Crystal & Space group & System & Theory & Result \\
\hline
hexagonal La$_{2}$Y$_{3}$Si$_{3}$C & P6$_{3}$/mcm & - & r2SCAN & density 4.90 g/cm³; cohesive energy 5.28 eV/atom; states at Fermi level 0.675 per eV per atom \\
Ho4HgS2 & Cmcm & - & r2SCAN & formation energy -1.52 eV/atom \\
Cd2RuCl6 & No. 12 & - & r2SCAN+rVV10 & formation energy -1.16 eV/atom \\
TaNi5 & F-43m & - & r2SCAN & root-mean-square Fermi velocity 2.71 10⁵ m/s; plasma frequency along a 3.38 eV; plasma frequency along b 3.38 eV; plasma frequency along c 3.38 eV \\
monoclinic Pd$_{5}$Sb$_{3}$ & C2/c & - & r2SCAN & formation energy -0.38 eV/atom \\
tetragonal Sc$_{2}$Cu$_{2}$Ag & I4/mmm & (1 1 0) surface & r2SCAN & work function 3.69 eV \\
Li2Mg5Ga4Te12 & I-4 & - & a fit to the RPA's screening (on r2SCAN's bands) & inverse range of the screening 1.10 Å⁻¹ \\
tetragonal Mg$_{4}$VS$_{5}$ & I4/m & - & r2SCAN+rVV10 & bulk modulus 85 GPa \\